DFT results

- Hf8In4N5 (No. 166): r²SCAN, Reuss's bound at 300 K Reuss bulk modulus at 300 K by r2SCAN 153.4 GPa
- LaF3 (Pnma): r²SCAN, Reuss's bound at 300 K Reuss bulk modulus at 300 K by r2SCAN 94.4 GPa; vs lab value: LaF3 (P-3c1): bulk modulus 100 GPa
- Nb12InPbSi4C6 (No. 174): r²SCAN, Reuss's bound at 300 K Reuss bulk modulus at 300 K by r2SCAN 184.1 GPa
- NdTaO4 (neodymium tantalate) (No. 23): r²SCAN, Reuss's bound at 300 K Reuss bulk modulus at 300 K by r2SCAN 115.8 GPa
- GaVO4 (gallium vanadate) (No. 12): r²SCAN, Reuss's bound at 300 K Reuss bulk modulus at 300 K by r2SCAN 134.6 GPa